Simulation summary

NbMo2 (P-3m1) by revPBE => energy of formation 0.29 eV per atom
BiSbTe3 (R3m) by PET-MAD-S 1.6+D3(BJ) (machine-learned potential) => energy of formation -0.22 eV per atom